First-principles data

Compound  Symmetry  Theory  Mean distance from Ge to its 12 nearest neighbours [Å]  Mean distance from Si to its 12 nearest neighbours [Å]
Ag16SiGe  C2/m  r2SCAN meta-GGA  2.895  2.869